{"formula": "(401̄) Cu₂TiS₃ surface", "sg": "C2/m", "case": "CuS termination above S, from the bulk band edges", "xc": "DFT-HSE06", "ionization potential (IP) [eV]": 5.70}
{"formula": "(021) SrFe₂OS₂ surface", "sg": "Pmmn", "case": "S termination above FeO, S and Fe, from the bulk band edges", "xc": "DFT-HSE06", "ionization potential (IP) [eV]": 5.46}
{"formula": "Lu2O3", "sg": "Ia-3", "case": "(110) surface, ending in Lu4O6 over O, from the bulk band edges", "xc": "DFT-HSE06", "ionization potential (IP) [eV]": 5.90}
{"formula": "(110) diantimony pentoxide surface", "sg": "C2/c", "case": "O termination above SbO, from the bulk band edges", "xc": "DFT-HSE06", "ionization potential (IP) [eV]": 8.15}
{"formula": "(001) SrTm₂S₄ surface", "sg": "Pnma", "case": "S termination above S and Sr, from the bulk band edges", "xc": "DFT-r2SCAN", "remark": "4f levels left out", "ionization potential (IP) [eV]": 6.01}
{"formula": "(011̄5) indium(III) fluoride surface", "sg": "R3̄c", "case": "a half layer of In termination above F, from the bulk band edges", "xc": "DFT-r2SCAN", "ionization potential (IP) [eV]": 11.34}
{"formula": "(100) CsMn₂V₂O₇Cl surface", "sg": "Pma2", "case": "a half layer of Mn₂Cl termination above O, from the bulk band edges", "xc": "r²SCAN+U", "ionization potential (IP) [eV]": 5.44}
{"formula": "(110) CaSiP₂ surface", "sg": "I4̄2d", "case": "P termination above CaSi, from the bulk band edges", "xc": "DFT-HSE06", "ionization potential (IP) [eV]": 4.46}
{"formula": "KBi2CuS4", "sg": "Cmc21", "case": "(130) surface, ending in Cu over K, from the bulk band edges", "xc": "DFT-HSE06", "ionization potential (IP) [eV]": 4.84}
{"formula": "(101̄0) high-temperature hexagonal barium monoaluminate surface", "case": "Al₂O termination above 2 O, from the bulk band edges", "xc": "DFT-HSE06", "ionization potential (IP) [eV]": 7.71}
{"formula": "(001) MgZrNi₂Bi₂ surface", "sg": "I4̄2d", "case": "2 Ni termination above MgZrBi₂, from the bulk band edges", "xc": "DFT-HSE06", "ionization potential (IP) [eV]": 3.59}
{"formula": "(011̄5) rhombohedral aluminium carbide surface", "case": "Al termination above Al and C, from the bulk band edges", "xc": "DFT-HSE06", "ionization potential (IP) [eV]": 4.10}
{"formula": "(100) strontium metagermanate surface", "sg": "Pm3̄m", "case": "SrO termination above GeO₂, from the bulk band edges", "xc": "DFT-HSE06", "ionization potential (IP) [eV]": 4.29}
{"formula": "(001) Rb₂Ni(H₂P₂O₇)₂·2H₂O surface", "sg": "P1̄", "case": "O termination above HO, from the bulk band edges", "xc": "r²SCAN+U", "ionization potential (IP) [eV]": 7.48}
{"formula": "(110) GdY₁₅O₂₄ surface", "sg": "C2", "case": "YO₂ termination above Y₂O₂, YO₂ and Y, from the bulk band edges", "xc": "DFT-r2SCAN", "ionization potential (IP) [eV]": 5.19}
{"formula": "(100) Cu₂ZnSiTe₂S₂ surface", "sg": "C2", "case": "a half layer of Cu termination above Te, from the bulk band edges", "xc": "DFT-r2SCAN", "ionization potential (IP) [eV]": 4.59}
{"formula": "(0001) Ga₂SeS surface", "sg": "P3̄m1", "case": "S termination above Ga, from the bulk band edges", "xc": "r²SCAN+rVV10", "ionization potential (IP) [eV]": 5.67}
{"formula": "(112̄0) Ba₂NiTeO₆ surface", "sg": "R3̄m", "case": "2 O termination above Ba₂NiTeO₂, from the bulk band edges", "xc": "r²SCAN+U", "ionization potential (IP) [eV]": 6.41}
{"formula": "(001) Zn₂Si₂SbAs₃ surface", "sg": "C2", "case": "a half layer of Sb termination above Zn, from the bulk band edges", "xc": "DFT-HSE06", "ionization potential (IP) [eV]": 4.83}
{"formula": "(100) HgZnTe₂ surface", "sg": "Pmc2₁", "case": "HgTe termination above ZnTe, from the bulk band edges", "xc": "DFT-HSE06", "ionization potential (IP) [eV]": 5.25}
{"formula": "(101̄) SbAs₃Se₆ surface", "sg": "P2₁/m", "case": "Se termination above As, Se and As, from the bulk band edges", "xc": "DFT-HSE06", "ionization potential (IP) [eV]": 5.33}
{"formula": "(110) Ba₃P₄ surface", "sg": "Fdd2", "case": "P termination above Ba, from the bulk band edges", "xc": "DFT-HSE06", "ionization potential (IP) [eV]": 3.42}
{"formula": "(101̄1) BaSrTeSe surface", "sg": "R3m", "case": "a half layer of Te termination above Sr, from the bulk band edges", "xc": "DFT-HSE06", "ionization potential (IP) [eV]": 5.62}
{"formula": "(110) spinel Dy₂CdS₄ surface", "case": "a half layer of Dy termination above S, from the bulk band edges", "xc": "r²SCAN+rVV10", "remark": "4f levels left out", "ionization potential (IP) [eV]": 5.58}